Calculated properties

crystal; space group; theory; volume [Å³ per atom]
V3Ni5Sb5; C2; r²SCAN; 18.2